First-principles data

ωB97X-D3(BJ) run on gaseous HfCl4(C2H4)⁻, doublet, anion of: tetrachloro(ethylene)hafnium finished: maximum Cl-Hf-Cl angle = 171 deg